First-principles data

rhombohedral perovskite lanthanum aluminate, Si–Mg complex (Si_{Al}–Mg_{Al}), charge state 0, C1 symmetry by RPBE at r2SCAN's lattice → mean separation of the defect's silicon atom from 2 neighbouring oxygen atoms 1.784 angstrom